Simulation summary

PBEsol ΔSCF on r2SCAN+rVV10 geometries predicts that a surface Hf atom (bonded to 5 O and N, and to N of the adsorbate; 1.2 Å below the adsorbate-free surface's top heavy atom) beside intact adsorbed N2H4 on aminated monoclinic HfO2(001), with 3.8 bridging NH2 and 3.8 bridging OH per nm² (coverage 0.95 per nm²) (remark: its lab check passed, but had no case like this; the surface is metastable, as it has a lower form; less sure for a transition metal in a compound) has a core-level Hf 4f7/2 binding-energy shift (relative to the substrate's own line) of -0.19 eV.